- ordered Cs1.75K0.25CdPb (P1), far pair: DFT (LDA) (remark: doubtful: it includes the strain energy of another functional's geometry) pair binding energy (negative = bound) -0.014 eV
- BeHgS2 (R3m): DFT-HSE06 V/N 19.6 Å^3/atom
- TiW2Mn (F-43m), (110) surface, 8.6 Å film: rMS-RPBEl (remark: doubtful: it includes the strain energy of another functional's geometry) γ_surf 2.84 J m-2
- CdSn7O8 (Pmm2), neutral O monovacancy (V_O) (site 2 of 5), 32-atom cell: DFT-r2SCAN (remark: doubtful: the average over energy may be far from the value at the Fermi level itself, and can even change the other way) electronic DOS in a window of about ±0.4 eV centered on the Fermi energy 0.069 states/eV per atom
- MoIrAl, (001) thin film, about 11 Å thick ({10-10} on the underlying hexagonal axes), with Cu for the outermost Al: DFT-r2SCAN electronic DOS in a window of about ±0.2 eV centered on the Fermi energy 0.796 states/eV per atom
- Au4Cu4In(100) surface (I4/m), 16.1 Å film: DFT-HSE06 (remark: doubtful: it includes the strain energy of another functional's geometry) γ_surf 0.89 J m-2
- Fe4Pd5 (I4/mmm), (110) surface, 11.3 Å film: HSE12 computed E_gap 0.00 eV
- Mg2TaN3 (Cmc2_1): DFT-HSE06 V/N 13.2 Å^3/atom
- FeIr2Co4 (Amm2): DFT-PBEsol formation energy 0.04 eV atom⁻¹
- ordered Mg0.5Cd0.125Zn0.375O (P1), neutral Mg monovacancy (V_Mg) (site 1 of 4), 32-atom cell: DFT-PBEsol (remark: doubtful: the moment doesn't fit the electron count, so bands are partly filled on this k-mesh) computed largest gap near EF 1.337 eV, computed energy gap between occupied and unoccupied states 0.000 eV
- potassium neodymium tungstate (C2/m), neutral W monovacancy (V_W) (4-fold site), 24-atom cell: DFT-r2SCAN computed energy gap between occupied and unoccupied states 1.879 eV
- SrAuSi (P-6m2), substitutional Li impurity at the Au site (Li_Au), 1 in 8: DFT-PBEsol ΔE_sub 1.36 eV
- MgZr2Pt, (110) film, about 12 Å thick, with Ca for the outermost Mg: DFT-r2SCAN E_vac − EF 3.20 eV
- MgRh2Si (P4/mmm), neutral Rh antisite on the Si site (Rh_Si), 32-atom cell: DFT-r2SCAN mean outward relaxation of the nearest neighbours around the defect 0.091 Å, largest atomic shift in the host crystal 0.096 Å
- La2ZnVO6(11-20) surface (R-3), 8.4 Å film: r2SCAN+D3(BJ) electron affinity 3.33 eV
- IrRhZnGa (F-43m): DFT-r2SCAN cell parameter a 5.997 Å
- Mn2Te3 (P6_3/mcm): DFT-PBEsol B0 39 GPa
- Se2F (P1): r2SCAN+D4 (remark: doubtful: it includes the strain energy of another functional's geometry) formation energy -0.67 eV atom⁻¹
- TaFeRhZn(110) surface (F-43m), 4.2 Å film: PBEsol+DMFT largest long-lived d-shell local moment in the paramagnetic state 1.255 μ_B, maximum equal-time d-shell moment 2.087 μ_B, quasiparticle mass enhancement factor m*/mb 2.437
- CaLaAuZn (F-43m): DFT-PBEsol electronic DOS in a window of about ±0.2 eV centered on the Fermi energy 0.654 states/eV per atom, mean magnitude of the group velocity on the Fermi surface 4.106 10⁵ m/s, modulus of rigidity (Hill average) 24.78 GPa, isotropic Young's modulus in the Voigt–Reuss–Hill (VRH) scheme 65.14 GPa, stiffness matrix element C11 85.62 GPa, stiffness matrix element C12 44.87 GPa
- Be6NiZn (R-3m), Al substituting for Be (next to 10 Be, 1 Ni and 3 Zn), 1 in 24: r2SCAN+rVV10 (remark: doubtful) ΔE_sub 0.60 eV
- NbCr (Pm-3m), (110) surface, 4.3 Å film: DFT-r2SCAN E_vac − EF 4.43 eV
- Pb2SnS3 (Imm2), (100) surface, 8.3 Å film: DFT-HSE06 average nearest-neighbor distance ⟨dNN⟩ 2.715 Å, film thickness measured between the outermost atomic centers 6.465 Å, min. internuclear distance 2.666 Å
- 1T-VSe2 (P-3m1), Ge substituting for Se, 1 in 18: rVV10 cell parameter a 3.414 Å, lattice parameter c 6.104 Å, doped-site bond distance d_avg, averaged over the 3 nearest neighbours 2.812 Å, relative change in mean atomic volume -1.298 %